Simulation summary

crystal & space group & theory & unscreened intraband plasma energy [eV] & minimum Drude plasma frequency over polarization directions [eV] & lowest volume plasmon energy E$_p$ [eV] & photon-energy span of the clear window above the plasmon [eV] & solar-weighted absorptance of an optically thick sample [%] & visible light transmittance of a 10 nm film [%] \\
\hline
Y$_5$SbS$_5$ & C2/m & r2SCAN+rVV10 & 3.71 & 3.16 & 1.61 & 0.55 & 62 & 83 \\